{"formula": "BaSr2RhO5", "sg": "Immm", "case": "Bi substituting for Rh, 1 in 4", "xc": "r2SCAN meta-GGA", "DOS within ~0.4 eV of E_F [states/eV per atom]": 0.301, "spin polarisation in the vicinity of the Fermi level [%]": -42.94, "net spin magnetization integrated over the cell [μB]": 2, "largest on-site spin moment [μB]": 0.455}
{"formula": "magnesium zinc telluride MgZn2Te3", "sg": "C2221, #20", "case": "(110) slab, 17.7 Å thick film", "xc": "HSE06 hybrid DFT", "average nearest-neighbour interatomic distance [Å]": 2.657, "slab thickness d between the centres of the outermost atoms [Å]": 16.95, "minimum atomic pair distance r_min [Å]": 2.540}
{"formula": "H2MnAsO5", "sg": "C2/c, #15", "case": "neutral Mn vacancy (V_Mn), 36 atoms per supercell, pure elements as reference", "xc": "vdW-DF2", "remark": "not the ground state; doubtful: it includes the strain energy of another functional's geometry", "E_form [eV]": 5.40}
{"formula": "Cs2HgSnTe4", "sg": "I-42m", "xc": "GGA-PBEsol", "mean atomic volume [Å^3/atom]": 37.9}